Simulation summary

PBEsol, from the Fermi surface predicts that Zr7N (#148) has a mean plasma frequency of 3.33 eV.
r²SCAN+rVV10, from the Fermi surface predicts that BaRhH (#123) has a mean plasma frequency of 1.19 eV.
r²SCAN, from the Fermi surface predicts that Zr3Te (#82) has a mean plasma frequency of 1.36 eV.
r²SCAN, from the Fermi surface predicts that La2ZnGe6 (#38) has a mean plasma frequency of 3.63 eV.
r²SCAN, from the Fermi surface gives TaNb2O3 (#123) a mean plasma frequency of 5.28 eV.
r²SCAN+rVV10, from the Fermi surface predicts that KZnSn (#194) has a mean plasma frequency of 3.98 eV.
r²SCAN+rVV10, from the Fermi surface gives YAgHg (Pmmm) a mean plasma frequency of 4.04 eV.
r²SCAN+rVV10, from the Fermi surface predicts that KAg5Se (P4/nmm) has a mean plasma frequency of 3.71 eV.
r²SCAN+rVV10, from the Fermi surface predicts that NaAlGe (#129) has a mean plasma frequency of 1.35 eV.
r²SCAN, from the Fermi surface gives La3Ru2CuI (R3m) a mean plasma frequency of 2.02 eV.
r²SCAN, from the Fermi surface gives CaPtCd (#62) a mean plasma frequency of 4.44 eV.
r²SCAN+rVV10, from the Fermi surface gives LiLaI2 (P-3m1) a mean plasma frequency of 2.50 eV.
r²SCAN, from the Fermi surface predicts that Y2Mg2Ru (#139) has a mean plasma frequency of 4.45 eV.
r²SCAN+rVV10, from the Fermi surface predicts that KRu2As2 (#139) has a mean plasma frequency of 3.60 eV.
r²SCAN+rVV10, from the Fermi surface predicts that PrPd6In6 (#191) has a mean plasma frequency of 3.41 eV.
r²SCAN, from the Fermi surface predicts that Nb3GaN (#63) has a mean plasma frequency of 3.77 eV.
r²SCAN, from the Fermi surface gives SrLaCd2Ge2 (#164) a mean plasma frequency of 2.36 eV.
r²SCAN+rVV10, from the Fermi surface predicts that Zr3AsTe3 (#176) has a mean plasma frequency of 1.94 eV.
r²SCAN, from the Fermi surface predicts that TbCrC2 (#62) has a mean plasma frequency of 2.45 eV.
r²SCAN, from the Fermi surface gives MnNiP (#189) a mean plasma frequency of 1.87 eV.
r²SCAN, from the Fermi surface predicts that SrCaCu2O4 (#38) has a mean plasma frequency of 3.21 eV.
a sum over the Fermi surface (r²SCAN on LDA's structure, without spin-orbit coupling) predicts that Ta4NiSi (#97) has a mean plasma frequency of 2.05 eV, a lowest plasma frequency of any direction of 1.91 eV, a highest plasma frequency of any direction of 2.30 eV, a root-mean-square Fermi velocity of 2.22 10⁵ m/s, a resistivity times mean free path of 29.3 10⁻¹⁶ Ω m² and a resistivity times mean free path, along the best axis of 23.2 10⁻¹⁶ Ω m².
r²SCAN, from the Fermi surface predicts that Ca3Ga4As (#166) has a mean plasma frequency of 2.17 eV.
r²SCAN+rVV10, from the Fermi surface predicts that WReTe2 (Pm) has a mean plasma frequency of 1.73 eV.
r²SCAN, from the Fermi surface predicts that BaAg2Sb2 (#139) has a mean plasma frequency of 3.47 eV.
r²SCAN, from the Fermi surface gives ScBe12 (#139) a mean plasma frequency of 5.11 eV.
r²SCAN, from the Fermi surface predicts that Ba4AlSi3 (#26) has a mean plasma frequency of 1.38 eV.
r²SCAN, from the Fermi surface gives Sc4B3C (#63) a mean plasma frequency of 2.82 eV.
r²SCAN+rVV10, from the Fermi surface predicts that LuHf2Ru3Si3 (Amm2) has a mean plasma frequency of 3.83 eV.
r²SCAN+rVV10, from the Fermi surface predicts that K2TlPb (#121) has a mean plasma frequency of 3.12 eV.
r²SCAN, from the Fermi surface predicts that Nb9S (#38) has a mean plasma frequency of 4.84 eV.
r²SCAN, from the Fermi surface gives ZrVP (#62) a mean plasma frequency of 2.71 eV.